DFT results

Task: estimate the rVV10 result for N2Se3O in Cc (remark: doubtful).
Answer: electron effective mass m* 2.47 m_0

Task: estimate the PBEsol result for Ba2AsTaO6 in No. 225.
Answer: electron effective mass m* 0.67 m_0

Task: estimate the MGGAC result for Sb2S2Te in R3m.
Answer: electron effective mass m* 0.51 m_0

Task: estimate the r2SCAN result for MgAl2Te4 in No. 82 (remark: doubtful).
Answer: electron effective mass m* 0.60 m_0

Q: What does PBEsol+D3(BJ) give for ordered Zn0.5Cd0.5Sb2 in No. 7?
A: The electron effective mass m* is 0.10 m_0.

Q: What does r2SCAN give for MgZn3S2Te2 in No. 6?
A: The electron effective mass m* is 0.17 m_0.

Task: estimate the PBEsol result for Na2Al2Se3S in P1.
Answer: electron effective mass m* 0.22 m_0

Task: estimate the r2SCAN result for NaScW2O8 in No. 82.
Answer: electron effective mass m* 2.08 m_0